Calculated properties

r²SCAN run on Al8CuSc2 (space group P4/mmm) finished: real permittivity ε′ at 633 nm = 7.3, ε2 at 633 nm = 25
r²SCAN run on Sc2HfZrP4 (space group P2/m) finished: real permittivity ε′ at 633 nm = 5.2, ε2 at 633 nm = 7.9
r²SCAN run on Ni2PtCu2Zn2 (space group C2/m) finished: real permittivity ε′ at 633 nm = -8.1, ε2 at 633 nm = 20
r²SCAN+rVV10 run on Ac2Ga2S (space group R-3m) finished: real permittivity ε′ at 633 nm = 5.6, ε2 at 633 nm = 18